In-Ga-Zn oxide (amorphous, 2:1:2 metal atomic ratio), Ga atom (bonded to 5 O; 3.28 Å from the defect) at an O vacancy (charge +2; the missing O was bonded to 1 In and 2 Ga; nearest metals Ga at 2.6 Å, In at 2.7 Å, Ga at 2.8 Å, Zn at 3.3 Å and Ga at 3.3 Å) | r2SCAN (remark: such values missed their lab check; a learned potential made the glass) | quadrupole coupling C_Q of ⁷¹Ga 14.7 MHz | field-gradient asymmetry η 0.47
Cu₂Al₃ (space group P3̄m1, #164), Cu-on-Al antisite, 1a sublattice of Al | RPBE + defect scattering theory (remark: not checked against measurements) | residual resistivity in the dilute limit (averaged over directions) 3.66 μΩ cm per at.%
one Se atom on free-standing monolayer h-BN with a divacancy | RPBE-D3(0) on r2SCAN+rVV10 geometries (remark: r2SCAN+rVV10 missed the one such barrier measured; bonds of the sheet break open; only between two bound sites, not for getting free; leaving the opening costs more; partly strain, at r2SCAN+rVV10's lattice constant) | barrier to pass through the sheet from where it lands 0.49 eV
gas-phase reaction SeMeCl → SeMe + Cl | r2SCAN-D4//PBE0-D3(BJ) | bond dissociation enthalpy at 298 K 259.6 kJ/mol
transfer of one H atom from adsorbed C₆H₆ to the Cu(111) surface to leave adsorbed cyclo[CCHCHCHCHCH] | optB88-vdW//rev-vdW-DF2 (remark: not checked against measurements) | reaction energy (each species adsorbed separately) 1.04 eV
In-Ga-Zn oxide (amorphous, 4:2:3 metal atomic ratio), In atom (bonded to 5 O; 2.97 Å from the defect) at an O vacancy (charge 0; the missing O was bonded to 1 In, 1 Ga and 1 Zn; nearest metals Ga at 1.6 Å, Zn at 1.7 Å, In at 2.3 Å, In at 3.0 Å and Zn at 3.1 Å) | LAK on r2SCAN geometries (remark: such values missed their lab check, which had only other elements; a learned potential made the glass; the sign means little, as η is near 1) | quadrupole coupling C_Q of ¹¹⁵In -293 MHz
a regular Si-O bond near the interface of SiO2 on Si(001), 0.7 Å into the amorphous SiO2 from interface 1, total charge 0, reaction: among the atoms of Si-O + H2O, a step that breaks O-H and forms Si-O and O-H | HSE06 (remark: one path at one site in one model; not checked against measurements) | energy of the final state relative to the neutral site alone and H2O in the gas 1.17 eV
amorphous indium-gallium oxide (1:1 In:Ga), O atom (bonded to 1 In and 2 Ga; 3.85 Å from the defect) at an O vacancy (charge +2; the missing O was bonded to 1 In and 3 Ga; nearest metals In at 2.0 Å, Ga at 2.3 Å, Ga at 2.5 Å, Ga at 2.6 Å and Ga at 2.9 Å) | LAK on r2SCAN geometries (remark: such values missed their lab check; a learned potential made the glass) | quadrupole coupling C_Q of ¹⁷O 4.00 MHz
gas-phase oxidative addition Rh(C2H4)Cp + HCl → RhH(C2H4)CpCl | collision theory for hard spheres 5 Å across (remark: not checked against measurements; no saddle was found, and the real rate may be far lower; may be far slower at low pressure) | log10 of an upper bound on the rate constant in cm³ molecule⁻¹ s⁻¹ (100 °C, high-pressure limit) -9.4 | log10 of an upper bound on the rate constant in cm³ molecule⁻¹ s⁻¹ (200 °C, high-pressure limit) -9.3 | log10 of an upper bound on the rate constant in cm³ molecule⁻¹ s⁻¹ (300 °C, high-pressure limit) -9.3 | log10 of an upper bound on the rate constant in cm³ molecule⁻¹ s⁻¹ (400 °C, high-pressure limit) -9.3
In-Ga-Zn oxide (amorphous, 2:1:1 metal atomic ratio), O atom (bonded to 1 In, 1 Ga and 2 Zn at 1.86 to 2.24 Å), defect-free quenched configuration #2 | LAK on r2SCAN geometries (remark: such values missed their lab check; a learned potential made the glass) | quadrupole coupling C_Q of ¹⁷O -1.86 MHz
gaseous InCl2I, name: dichloroiodoindium | binary-encounter-Bethe (BEB) theory on Hartree-Fock orbitals with an ωB97M-V threshold (remark: not checked against measurements) | total electron-impact ionization cross section at 100 eV 13.6 Å² | total electron-impact ionization cross section at 200 eV 10.6 Å² | total electron-impact ionization cross section at 500 eV 6.18 Å² | total electron-impact ionization cross section at 1000 eV 3.75 Å²
pašavaite (Pd₃Pb₂Te₂), r2SCAN-relaxed structure, a < c < b | PBEsol | product ρλ of resistivity and mean free path (constant mean free path, along a) 29.4 ×10⁻¹⁶ Ω m² | product ρλ of resistivity and mean free path (constant mean free path, along b) 27.4 ×10⁻¹⁶ Ω m² | product ρλ of resistivity and mean free path (constant mean free path, along c) 48.9 ×10⁻¹⁶ Ω m² | product ρλ of resistivity and mean free path (constant mean free path, from the conductivity's mean over directions) 33.0 ×10⁻¹⁶ Ω m²
gas-phase dissociative electron attachment e⁻ + Al(iBu) → Al⁻ + iBu | B2GP-PLYP-D3(BJ)//ωB97X-D3(BJ) (remark: not checked against measurements) | thermochemical threshold energy at 0 K 2.45 eV
SiC (space group P63mc), recoiling C atom, 4H polytype, on one of the polytype's inequivalent sites, bonded to 4 Si, 192-atom cell at 0 K, kicked along [0.59 -1 0.41 -0.04], 34° from pointing at a bonded neighbour, on a line that passes 0.4 Å from the C atom 3.0 Å ahead | r2SCAN molecular dynamics (remark: not checked against measurements; from the kinematics of one head-on collision with a free atom) | minimum Xe ion energy to give the threshold recoil (for any lasting damage) 92.5 eV | minimum electron energy to give the threshold recoil (for any lasting damage) 137 keV
Si-terminated PtSi(011) slab (axes b < a < c) carrying adsorbed Pt(CH₂CHCH₂)₂ | rev-vdW-DF2 (remark: this method missed its lab check on binding energies) | harmonic free energy of adsorption at 10 Pa (200 °C) -2.48 eV | harmonic free energy of adsorption at 10 Pa (300 °C) -2.20 eV | harmonic free energy of adsorption at 10 Pa (400 °C) -1.92 eV
gas-phase reaction SbH2(OMe) → SbH2 + OMe | CCSD(T)//PBE0-D3(BJ) (remark: not checked against measurements) | bond dissociation enthalpy at 298 K 271.3 kJ/mol